We ran r2SCAN meta-GGA on a Ga atom (bonded to 5 O at 1.84 to 2.25 Å) in amorphous gallium-zinc oxide (2:1 Ga:Zn) (melt-quench model no. 4, without defects) (remark: such values missed their lab check; a learned potential made the glass) and found that its NQCC C_Q for Ga-71 is -9.5 MHz and its electric-field-gradient (EFG) asymmetry η is 0.14.
We ran r2SCAN meta-GGA on a Ga atom (bonded to 4 O; 3.67 Å from the defect) at an O vacancy (charge 0; the missing O was bonded to 3 Ga; nearest metals Ga at 1.6 Å, Ga at 1.7 Å, Ga at 2.3 Å, Ga at 3.2 Å and Ga at 3.3 Å) in amorphous Ga-Zn oxide (Ga:Zn = 5:1) (remark: such values missed their lab check; a learned potential made the glass; includes a lasting rearrangement of the glass) and found that its NQCC C_Q for Ga-71 is -26.7 MHz and its electric-field-gradient (EFG) asymmetry η is 0.36.
We ran HSE06 on r2SCAN geometries on a Ga atom (bonded to 5 O at 1.88 to 2.01 Å) in amorphous indium-gallium oxide (1:5 In:Ga) (melt-quench model no. 5, without defects) (remark: such values missed their lab check; a learned potential made the glass) and found that its NQCC C_Q for Ga-71 is 13.1 MHz.
When a Ga atom (bonded to 5 O; 2.48 Å from the defect) at interstitial H (charge -1; as a hydroxyl; nearest metals Ga at 2.5 Å, Ga at 2.6 Å, Ga at 2.9 Å, Ga at 3.2 Å and Ga at 3.2 Å) in amorphous Ga2O3 (a-Ga2O3) is calculated with LAK on r2SCAN geometries (remark: such values missed their lab check; a learned potential made the glass; it may ionize in a larger cell; metals trap two of the electrons), the NQCC C_Q for Ga-71 is -23.8 MHz.
We ran LAK on r2SCAN geometries on a Ga atom (bonded to 5 O; 3.66 Å from the defect) at interstitial H (charge +1; as a hydroxyl; nearest metals Ga at 2.4 Å, Ga at 2.4 Å, Ga at 2.8 Å, Zn at 3.0 Å and Ga at 3.1 Å) in amorphous indium gallium zinc oxide with an atomic ratio of In:Ga:Zn = 1:4:1 (remark: such values missed their lab check; a learned potential made the glass) and found that its NQCC C_Q for Ga-71 is 19.2 MHz.